Computed values

H-passivated Si$_{0.5}$Ge$_{0.5}$(001)-2×1, except at the reaction site, pseudomorphic to Si with −2.0% in-plane strain, reaction Ge2H6(g) → GeH3* + GeH3* (dissociative adsorption; GeH3 goes to the Si atom and GeH3 to the Ge atom) at the two atoms of one dimer (bare Si and bare Ge), 2.36 nm² surface cell by HSE06-D3(BJ)//r2SCAN+rVV10 with a ωB97M-V cluster correction (remark: not checked against measurements; one random arrangement of the alloy) => precursor-state adsorption energy before reaction (negative = bound) -0.74 eV
gas-phase dissociative electron attachment e⁻ + GaMe2(acac) → GaMe2 + acac⁻, acac: acetylacetonato by r2SCAN-D4//ωB97X-D3(BJ) (remark: not checked against measurements) => thermodynamic threshold energy at 0 K 1.90 eV